Simulation summary

tetragonal Zr2SiAsTe2 (P-4m2, tetragonal)
functional: r2SCAN
formation energy: -0.96 eV per atom

tetragonal Pr2Ni2In (P4/mbm, tetragonal)
functional: r2SCAN
formation energy: -0.41 eV per atom

orthorhombic InAsTe3 (Pnma, orthorhombic)
functional: r²SCAN+rVV10
formation energy: -0.15 eV per atom

tetragonal Zr4CoNi (I422, tetragonal)
functional: r2SCAN
formation energy: -0.23 eV per atom

tetragonal La2MgSi2 (P4/mbm, tetragonal)
functional: r2SCAN
formation energy: -0.72 eV per atom

orthorhombic YCuSi2 (Cmcm, orthorhombic)
functional: r2SCAN
formation energy: -0.61 eV per atom

cubic Fe2CoSn (F-43m, cubic)
functional: r2SCAN
formation energy: 0.08 eV per atom

orthorhombic Ba3Pt (Cmmm, orthorhombic)
functional: r²SCAN+rVV10
formation energy: -0.48 eV per atom

triclinic Ti7TcO8(SO4)8 (P1, triclinic)
functional: r2SCAN
formation energy: -2.12 eV per atom

Sr2Bi2S5 (P-3m1)
functional: r²SCAN+rVV10
formation energy: -1.31 eV per atom

monoclinic Y2AgAl3 (Cm, monoclinic)
functional: r2SCAN
formation energy: -0.50 eV per atom

orthorhombic Cu2MgGeO4 (Pmn2_1, orthorhombic), ISPIN = 1
functional: r²SCAN+U
formation energy: -1.56 eV per atom

tetragonal Ta4ZnB (P4/mcc, tetragonal)
functional: PBEsol
formation energy: -0.33 eV per atom

hexagonal Ti4AgC3 (P6_3/mmc, hexagonal)
functional: PBEsol
formation energy: -0.73 eV per atom

monoclinic Ga3Ru(NO2)4(NO3)16 (C2, monoclinic)
functional: r²SCAN+rVV10
formation energy: -0.42 eV per atom

tetragonal ZnAu2O4 (I4_1/amd, tetragonal)
functional: r²SCAN+U+rVV10
formation energy: -0.56 eV per atom

orthorhombic La3Au9In2 (Immm, orthorhombic)
functional: r2SCAN
formation energy: -0.69 eV per atom

orthorhombic HfSe5 (Cmcm, orthorhombic)
functional: HSE06
formation energy: -0.75 eV per atom

Zr63Cu (Im-3m)
functional: r2SCAN
formation energy: 0.10 eV per atom

tetragonal Ti4NbN4 (I4/m, tetragonal)
functional: r2SCAN
formation energy: -1.71 eV per atom

tetragonal Ta5Ge2As (I4/mcm, tetragonal)
functional: r2SCAN
formation energy: -0.38 eV per atom

CdBeS2 (Pna21)
functional: HSE06
formation energy: -0.95 eV per atom

gamma′-Ni3Al
functional: r²SCAN+rVV10
formation energy: -0.42 eV per atom
expt.: formation enthalpy -37.5 kcal/mol (L1_2)

monoclinic Ba15CdZr4Ti12O48 (Cm, monoclinic)
functional: HSE06
formation energy: -3.21 eV per atom